{"compound": "(11-20) ZnInF6 surface", "space_group": "R-3, rhombohedral", "system": "13.2 Å thick", "method": "r2SCAN", "average nearest-neighbor distance [Å]": 1.924, "film thickness (nucleus to nucleus) [Å]": 13.94, "shortest interatomic distance d_min [Å]": 1.778}
{"compound": "(010) LaPdAuSn2 surface", "space_group": "P21/m, monoclinic", "system": "4.6 Å thick", "method": "r2SCAN", "average nearest-neighbor distance [Å]": 2.780, "film thickness (nucleus to nucleus) [Å]": 2.941, "shortest interatomic distance d_min [Å]": 2.678}
{"compound": "(010) Sr2PtZn surface", "space_group": "P21/m, monoclinic", "system": "4.4 Å thick", "method": "r2SCAN", "average nearest-neighbor distance [Å]": 2.707, "film thickness (nucleus to nucleus) [Å]": 2.665, "shortest interatomic distance d_min [Å]": 2.419}
{"compound": "MgCN2 (magnesium cyanamide)", "system": "slab cut parallel to the (11-20) plane, thickness ≈ 8 Å, Cd substituted for the outermost Mg", "method": "PBEsol", "average nearest-neighbor distance [Å]": 1.454, "distance between the outermost atomic planes [Å]": 6.725, "distance from a substituent to the closest unsubstituted atom of the slab [Å]": 2.112}
{"compound": "CrCo5Al4", "space_group": "P4/mmm", "system": "(101) surface, 11.1 Å film", "method": "PBEsol", "average nearest-neighbor distance [Å]": 2.394, "film thickness (nucleus to nucleus) [Å]": 10.37, "shortest interatomic distance d_min [Å]": 2.252}
{"compound": "(100) Ti3Sn surface", "space_group": "I4/mmm, tetragonal", "system": "4.0 Å thick", "method": "r2SCAN", "average nearest-neighbor distance [Å]": 2.768, "film thickness (nucleus to nucleus) [Å]": 2.230, "shortest interatomic distance d_min [Å]": 2.711}
{"compound": "Ti2VSi3", "space_group": "Amm2", "system": "(010) surface, 5.6 Å film", "method": "PBEsol", "average nearest-neighbor distance [Å]": 2.511, "film thickness (nucleus to nucleus) [Å]": 3.793, "shortest interatomic distance d_min [Å]": 2.424}
{"compound": "MgZrPd2", "space_group": "P4/mmm", "system": "(110) surface, 6.8 Å film", "method": "r2SCAN", "average nearest-neighbor distance [Å]": 2.746, "film thickness (nucleus to nucleus) [Å]": 4.757, "shortest interatomic distance d_min [Å]": 2.675}
{"compound": "CrRuIrGa", "system": "slab cut parallel to the (110) plane, thickness ≈ 10 Å, V substituted for the outermost Cr", "method": "PBEsol", "average nearest-neighbor distance [Å]": 2.502, "distance between the outermost atomic planes [Å]": 9.071, "distance from a substituent to the closest unsubstituted atom of the slab [Å]": 2.479}
{"compound": "(001) CoAsTe surface", "space_group": "P213, cubic", "system": "14.8 Å thick", "method": "HSE06", "average nearest-neighbor distance [Å]": 2.405, "film thickness (nucleus to nucleus) [Å]": 13.49, "shortest interatomic distance d_min [Å]": 2.277}
{"compound": "(110) RuPt4Pd surface", "space_group": "P4/mmm, tetragonal", "system": "5.8 Å thick", "method": "r2SCAN", "average nearest-neighbor distance [Å]": 2.685, "film thickness (nucleus to nucleus) [Å]": 4.033, "shortest interatomic distance d_min [Å]": 2.609}
{"compound": "(11-20) Ag3Al4 surface", "space_group": "R-3m, rhombohedral", "system": "7.4 Å thick", "method": "r2SCAN", "average nearest-neighbor distance [Å]": 2.668, "film thickness (nucleus to nucleus) [Å]": 5.878, "shortest interatomic distance d_min [Å]": 2.641}
{"compound": "(100) CeOsSi3 surface", "space_group": "I4mm, tetragonal", "system": "8.3 Å thick", "method": "r2SCAN", "average nearest-neighbor distance [Å]": 2.488, "film thickness (nucleus to nucleus) [Å]": 6.455, "shortest interatomic distance d_min [Å]": 2.304}
{"compound": "(11-20) Ba4IrCuZn2 surface", "space_group": "P-6m2, hexagonal", "system": "11.1 Å thick", "method": "r2SCAN", "average nearest-neighbor distance [Å]": 2.844, "film thickness (nucleus to nucleus) [Å]": 9.168, "shortest interatomic distance d_min [Å]": 2.443}
{"compound": "Mg2Y3In", "space_group": "P4/mmm", "system": "(110) surface, 10.6 Å film", "method": "r2SCAN", "average nearest-neighbor distance [Å]": 3.233, "film thickness (nucleus to nucleus) [Å]": 8.311, "shortest interatomic distance d_min [Å]": 3.203}
{"compound": "(11-20) CuGaSn surface", "space_group": "R-3m, rhombohedral", "system": "10.7 Å thick", "method": "r2SCAN", "average nearest-neighbor distance [Å]": 2.534, "film thickness (nucleus to nucleus) [Å]": 9.002, "shortest interatomic distance d_min [Å]": 2.478}
{"compound": "NiCu2Al2", "space_group": "Cm", "system": "(010) surface, 3.5 Å film", "method": "r2SCAN", "average nearest-neighbor distance [Å]": 2.422, "film thickness (nucleus to nucleus) [Å]": 1.955, "shortest interatomic distance d_min [Å]": 2.374}
{"compound": "(010) BaZnGa surface", "space_group": "Pnma, orthorhombic", "system": "7.3 Å thick", "method": "r2SCAN", "average nearest-neighbor distance [Å]": 2.858, "film thickness (nucleus to nucleus) [Å]": 5.607, "shortest interatomic distance d_min [Å]": 2.607}
{"compound": "(001) V2WSi6 surface", "space_group": "C222, orthorhombic", "system": "19.1 Å thick", "method": "r2SCAN", "average nearest-neighbor distance [Å]": 2.473, "film thickness (nucleus to nucleus) [Å]": 17.20, "shortest interatomic distance d_min [Å]": 2.414}
{"compound": "MgCdZn3Te5", "space_group": "R3m", "system": "(11-20) surface, 4.4 Å film", "method": "r2SCAN", "average nearest-neighbor distance [Å]": 2.607, "film thickness (nucleus to nucleus) [Å]": 2.981, "shortest interatomic distance d_min [Å]": 2.566}
{"compound": "(010) LiSbS surface", "space_group": "P21/m, monoclinic", "system": "19.6 Å thick", "method": "r2SCAN", "average nearest-neighbor distance [Å]": 2.433, "film thickness (nucleus to nucleus) [Å]": 17.66, "shortest interatomic distance d_min [Å]": 2.389}
{"compound": "MnPd2In", "space_group": "Fm-3m", "system": "(110) surface, 4.5 Å film", "method": "r2SCAN", "average nearest-neighbor distance [Å]": 2.664, "film thickness (nucleus to nucleus) [Å]": 2.663, "shortest interatomic distance d_min [Å]": 2.625}
{"compound": "(001) Pd2Ni surface", "space_group": "I4/mmm, tetragonal", "system": "10.9 Å thick", "method": "PBEsol", "average nearest-neighbor distance [Å]": 2.555, "film thickness (nucleus to nucleus) [Å]": 8.811, "shortest interatomic distance d_min [Å]": 2.546}
{"compound": "(100) BaSrPtO3 surface", "space_group": "C2/m, monoclinic", "system": "12.9 Å thick", "method": "HSE06", "average nearest-neighbor distance [Å]": 2.217, "film thickness (nucleus to nucleus) [Å]": 10.61, "shortest interatomic distance d_min [Å]": 2.013}
{"compound": "(001) MoPd12 surface", "space_group": "Im-3, cubic", "system": "7.3 Å thick", "method": "r2SCAN", "average nearest-neighbor distance [Å]": 2.606, "film thickness (nucleus to nucleus) [Å]": 6.182, "shortest interatomic distance d_min [Å]": 2.528}
{"compound": "YZnAsO", "space_group": "R-3m", "system": "(11-20) surface, 7.8 Å film", "method": "HSE06", "average nearest-neighbor distance [Å]": 2.307, "film thickness (nucleus to nucleus) [Å]": 6.642, "shortest interatomic distance d_min [Å]": 2.138}
{"compound": "HfZr2Pt3Al3", "space_group": "Amm2, orthorhombic", "method": "r2SCAN", "remark": "doubtful: the cells may differ in a second way, such as a distortion that only some of them made, so their differences needn't come from the stated change", "average nearest-neighbor distance [Å]": 2.664, "cell parameter a [Å]": 3.987, "lattice constant b [Å]": 11.67, "c [Å]": 6.798, "mean bond length at the Hf site for 11-fold coordination [Å]": 2.985}
{"compound": "(110) AgAsO3 surface", "space_group": "C2/m, monoclinic", "system": "8.2 Å thick", "method": "PBEsol", "average nearest-neighbor distance [Å]": 1.886, "film thickness (nucleus to nucleus) [Å]": 7.683, "shortest interatomic distance d_min [Å]": 1.698}
{"compound": "(100) NdRh2B2C surface", "space_group": "I4/mmm, tetragonal", "system": "3.8 Å thick", "method": "PBEsol", "average nearest-neighbor distance [Å]": 1.840, "film thickness (nucleus to nucleus) [Å]": 1.884, "shortest interatomic distance d_min [Å]": 1.473}
{"compound": "(100) NaBaAgSnSe4 surface", "space_group": "I-4, tetragonal", "system": "14.8 Å thick", "method": "HSE06", "average nearest-neighbor distance [Å]": 2.682, "film thickness (nucleus to nucleus) [Å]": 14.36, "shortest interatomic distance d_min [Å]": 2.489}
{"compound": "(11-20) CoPt surface", "space_group": "R3m, rhombohedral", "system": "6.7 Å thick", "method": "r2SCAN", "average nearest-neighbor distance [Å]": 2.468, "film thickness (nucleus to nucleus) [Å]": 5.414, "shortest interatomic distance d_min [Å]": 2.257}
{"compound": "(100) RuRhNi2 surface", "space_group": "I-4m2, tetragonal", "system": "3.6 Å thick", "method": "r2SCAN", "average nearest-neighbor distance [Å]": 2.427, "film thickness (nucleus to nucleus) [Å]": 1.884, "shortest interatomic distance d_min [Å]": 2.390}